Computed values

According to r2SCAN, PdNbP2 in Pnma has an ωp of 3.14 eV, a r.m.s. Fermi speed of 5.06 ×10⁵ m/s, a figure of merit ρ0λ of 26.2 ×10⁻¹⁶ Ω m², a min. plasma freq. of 2.56 eV, a maximum Drude plasma frequency of 3.39 eV and a figure of merit ρλ along the optimal transport axis of 21.8 ×10⁻¹⁶ Ω m².
At the r²SCAN+rVV10 level, CH3Cl3Te in P21/c shows an electron effective mass m* of 1.30 mₑ.